Computed values

Compound & Space group & System & Method & Remark & Result \\
\hline
Hf$_{4}$CN$_{3}$ & C2/c & - & r2SCAN meta-GGA & - & electronic DOS in a window of about ±0.4 eV centered on the Fermi energy 0.255 states/eV per atom \\
TaRuP & Pnma & - & DFT (PBEsol) & - & electronic DOS in a window of about ±0.4 eV centered on the Fermi energy 0.348 states/eV per atom \\
SrIn$_{5}$O$_{8}$ & F$\bar{4}$3m & - & HSE06 hybrid DFT & - & electronic DOS in a window of about ±0.4 eV centered on the Fermi energy 0.081 states/eV per atom \\
AsSSc$_4$SeTe & Imma, orthorhombic & Imma order with 100% unlike pairs & HSE06 hybrid DFT & - & electronic DOS in a window of about ±0.4 eV centered on the Fermi energy 0.352 states/eV per atom \\
W2Fe3P & P63/mmc & - & GAM & - & electronic DOS in a window of about ±0.4 eV centered on the Fermi energy 0.877 states/eV per atom; DOS spin polarization near E$_{F}$ -21.24 %; largest local magnetic moment (spin contribution) 2.157 μB \\
NaCa$_{3}$Ta$_{4}$N$_{8}$ & R$\bar{3}$m & -0.75% axial strain in the [11$\bar{2}$0] direction & DFT (PBEsol) & - & electronic DOS in a window of about ±0.4 eV centered on the Fermi energy 0.281 states/eV per atom; total energy per atom referenced to zero strain 0.855 meV atom⁻¹; axial stress under uniaxial loading (tensile positive) -2.962 GPa \\
HfZr3STe7 & P3m1 & at 3 GPa & DFT-LDA & - & electronic DOS in a window of about ±0.4 eV centered on the Fermi energy 0.342 states/eV per atom \\
ZrMoSi$_{2}$C$_{4}$ & P3m1 & P3m1 ordering, 20% unlike pairs & mBEEF & doubtful: the average over energy may be far from the value at the Fermi level itself, and can even change the other way & electronic DOS in a window of about ±0.4 eV centered on the Fermi energy 0.314 states/eV per atom \\
Sr$_{2}$LaMn$_{2}$O$_{7}$ & I4mm & spin-paired calculation & DFT (PBEsol) & - & electronic DOS in a window of about ±0.4 eV centered on the Fermi energy 0.816 states/eV per atom; energy difference ΔE with respect to the ferromagnetically initialised state 919.7 meV per Mn atom \\
FeRuZn$_{6}$ & Cmcm & +2.25% shear deformation between [010] and [001] & DFT (PBEsol) & - & electronic DOS in a window of about ±0.4 eV centered on the Fermi energy 0.360 states/eV per atom; largest local magnetic moment (spin contribution) 2.058 μB; total energy per atom referenced to zero strain 1.800 meV atom⁻¹; shear stress 1.969 GPa \\
W$_{3}$VSi$_{8}$ & Cmmm & - & rev-vdW-DF2 & - & electronic DOS in a window of about ±0.4 eV centered on the Fermi energy 0.242 states/eV per atom \\
Co6CuNi5 & Immm & - & DFT (PBEsol) & doubtful: the average over energy may be far from the value at the Fermi level itself, and can even change the other way & electronic DOS in a window of about ±0.4 eV centered on the Fermi energy 1.199 states/eV per atom \\
AgIrPt4Al8 & P2/m & - & DFT-LDA & - & electronic DOS in a window of about ±0.4 eV centered on the Fermi energy 0.266 states/eV per atom \\
BaZn$_{2}$ & Imma & - & HISS & - & electronic DOS in a window of about ±0.4 eV centered on the Fermi energy 0.577 states/eV per atom \\
Zr$_{2}$Pt$_{2}$Se$_{7}$Te & P3m1 & +3.6% shear deformation between [1$\bar{1}$00] and [11$\bar{2}$0] & DFT-LDA & - & electronic DOS in a window of about ±0.4 eV centered on the Fermi energy 0.253 states/eV per atom \\
Ta$_{7}$Pt$_{6}$ & R$\bar{3}$m & -1.5% [11$\bar{2}$0] uniaxial strain, lateral dimensions fixed & HSE06 hybrid DFT & - & electronic DOS in a window of about ±0.4 eV centered on the Fermi energy 0.490 states/eV per atom \\
Ta$_{5}$VPt$_{2}$ & P$\bar{4}$m2 & spin-paired calculation & DFT-LDA & - & electronic DOS in a window of about ±0.4 eV centered on the Fermi energy 1.049 states/eV per atom \\
IrWO$_{4}$ & I4$_{1}$md & - & DFT (PBEsol) & - & electronic DOS in a window of about ±0.4 eV centered on the Fermi energy 0.480 states/eV per atom \\
TiW2CrN4 & P3m1 & -1.2% biaxial strain in the (0001) plane & optPBE-vdW & - & electronic DOS in a window of about ±0.4 eV centered on the Fermi energy 0.524 states/eV per atom \\
TaS$_{3}$ & P2$_{1}$/m & - & rVV10 & doubtful & electronic DOS in a window of about ±0.4 eV centered on the Fermi energy 0.248 states/eV per atom \\
Ca2SiTe4 & P2/m & - & r2SCAN meta-GGA & - & electronic DOS in a window of about ±0.4 eV centered on the Fermi energy 0.428 states/eV per atom \\
CaMg$_{5}$GaSn & C2/c & - & optB86b-vdW & - & electronic DOS in a window of about ±0.4 eV centered on the Fermi energy 0.365 states/eV per atom \\
La$_{4}$FeCuCo$_{2}$Ge$_{8}$ & Cm & - & optB88-vdW & - & electronic DOS in a window of about ±0.4 eV centered on the Fermi energy 0.593 states/eV per atom \\
Ag$_{2}$ZnO$_{4}$ & Fd$\bar{3}$m & - & r2SCAN meta-GGA & doubtful: a missing or small moment may come from starting with too little spin, or none & electronic DOS in a window of about ±0.4 eV centered on the Fermi energy 1.032 states/eV per atom \\